DFT-PBEsol gives O$_2$Sc$_2$Se (P$\bar{3}$m1, no. 164) a formation energy of -3.0 eV/atom.
revPBE0+SOC gives ThCdNAs (R-3m) (+0.75% uniaxial strain along [11-20]) a theoretical band gap of 1.6 eV.
DFT-PBEsol predicts that SiSrY (P4/nmm, no. 129) (remark: without LO-TO splitting) has a highest zone-center phonon frequency of 236 cm-1.
PET-OMAD-S (machine-learned potential) predicts that Cs$_3$Na$_2$RbSb$_2$ (P3m1, no. 156) (remark: without LO-TO splitting) has a highest zone-center phonon frequency of 135 cm-1.
PET-OMat-S (machine-learned potential) gives Cu$_3$PTe$_4$ (P$\bar{4}$3m, no. 215) a volume of 26 Å³/atom.
PET-MAD-S 1.6 (machine-learned potential) predicts that Hf5CN4 (I4/m) (at 6 GPa) has a volume of 12 Å³/atom.
DFT-PBEsol predicts that RbLiSnCl6 (P312) (at 1 GPa) has a theoretical smallest direct gap of 3.055 eV.
DFT-HSE06 predicts that NbInO2 (R-3m) has a theoretical band gap of 0.0 eV.
DFT-r2SCAN predicts that Mg2Cd2HgTe5 (Imm2) (+1.6% biaxial strain in the (100) plane) has a volume of 35 Å³/atom.
DFT (LDA) gives SnSSe (P3m1) a theoretical smallest direct gap of 0.915 eV.
DFT-HSE06 gives Mg$_5$Se$_3$Te$_2$ (Imm2, no. 44) (remark: without LO-TO splitting) a highest zone-center phonon frequency of 303 cm-1.
PET-MAD-S 1.6 (machine-learned potential) gives Ba$_3$MgN (Pm$\bar{3}$m, no. 221) a lowest optical phonon at the zone centre (negative if imaginary) of -111.4 cm⁻¹.
TM predicts that ClSbSr$_4$Te$_2$ (I4/mmm, no. 139) (biaxially strained by -1.2% in the (100) plane) has a volume of 35 Å³/atom.
SCAN gives CrNZr (P4/nmm, no. 129) a density of states within about 0.2 eV of the Fermi level of 0.537 states/eV per atom.
LDA+U predicts that Mo3WO12 (Cm) (+2.4% biaxial strain in the (001) plane) has a theoretical band gap of 1.8 eV.
DFT-HSE06 predicts that InMgP (P3m1, no. 156) has a theoretical band gap of 0.0 eV.
DFT-PBEsol gives Cd$_4$PbSeTe$_4$ (R3m, no. 160) a formation energy of -0.3 eV/atom.
DFT-r2SCAN predicts that Sn$_2$Y$_3$Zr (P$\bar{4}$m2, no. 115) has a volume of 28 Å³/atom.
Experiment gives B (phase not stated) a band gap of 1.5 eV (300 K). rSCAN gives α-rhombohedral boron a theoretical band gap of 1.6 eV.
DFT-r2SCAN predicts that Hg$_2$PbSSeTe (P2$_1$, no. 4) has a mean electronic relative permittivity of 9.565 and a long-wavelength refractive index (mean over directions) of 3.093.
DFT-r2SCAN gives AgCa$_2$Si (Fm$\bar{3}$m, no. 225) a lattice constant a of 7.235 Å, a density of 3.791 g/cm³ and a mean distance to the nearest neighbour of 3.133 Å.
DFT-r2SCAN predicts that GaN$_8$Sc$_7$ (Cmmm, no. 65) has a theoretical band gap of 0.7 eV.
DFT-r2SCAN gives ZnHg3S2Te2 (R3m) (remark: without LO-TO splitting) a highest zone-center phonon frequency of 271 cm-1.
DFT-PBEsol gives AuGaSn (F-43m) (remark: without LO-TO splitting) a highest zone-center phonon frequency of 134 cm-1.
DFT (LDA) gives Fe$_5$Ga (Cmmm, no. 65) a net magnetic moment of 1.8 μB/atom.
DFT-HSE06 predicts that BaGa$_2$Ni$_2$ (C2/m, no. 12) has a theoretical band gap of 0.0 eV.
DFT (LDA) gives BiBrCaS$_2$ (C2/m, no. 12) (biaxially strained by +3% in the (010) plane) a theoretical band gap of 1.8 eV.
r2SCAN+D3(BJ) gives S$_2$SeTeW$_2$ (P1, no. 1) a hole mass (harmonic mean over directions) of 0.876 m_e, a highest zone-centre vibration of the computed cell of 403.8 cm⁻¹ and an energy of mixing from W2S3Te and W2Se3Te in the Cm structure of 4.679 meV/atom.
DFT-HSE06 predicts that AgCuSiTe$_4$Zn (I$\bar{4}$, no. 82) has a volume of 29 Å³/atom.
DFT-HSE06 predicts that AlAsIn$_2$P$_2$ (Cm, no. 8) (at 2 GPa) has a longest distance from In to its first shell of neighbours of 2.639 Å and a change in volume of -2.620 %.
DFT-r2SCAN gives CaPdAs (P-6m2) a resistivity times mean free path, ρλ (in the basal plane) of 11.58 10⁻¹⁶ Ω m² and a resistivity times mean free path, ρλ (along c) of 22.11 10⁻¹⁶ Ω m².
DFT-r2SCAN predicts that Y4HfZrN6 (C2/m) (remark: without LO-TO splitting) has a highest zone-center phonon frequency of 575 cm-1.